Computed values

revTPSS gives CaHfO$_{6}$PbSr (space group F$\bar{4}$3m, #216) (remark: doubtful: it includes the strain energy of another functional's geometry) a formation enthalpy of -2.45 eV per atom.
DFT-PBEsol gives Al3InN4 (space group P63mc) (+2% biaxial strain in the (0001) plane) an energy difference ΔE with respect to the unstrained lattice of 10.41 meV atom⁻¹ and an average of the two in-plane principal stresses (tension taken as positive) of 7.098 GPa.
DFT-PBE predicts that CdCu$_{2}$O$_{4}$Zn (space group Cm, #8) has an atomic volume of 13.0 Å^3/atom.
MACE-MPA-0 (machine-learned potential) predicts that La$_{4}$O$_{10}$Pt$_{3}$ (space group I4/mmm, #139) has a lowest q = 0 optical phonon frequency ν$_{opt}$ (minus sign if imaginary) of -209.3 cm^-1.